Computed values

| Crystal | Symmetry | Method | ΔE_mix vs. F4̄3m CsRbSnBr₆ and F4̄3m CsRbSnCl₆ [meV per atom] |
|---|---|---|---|
| CsRbSnBr4Cl2 | I-4m2 | DFT (PBE) | 3.084 |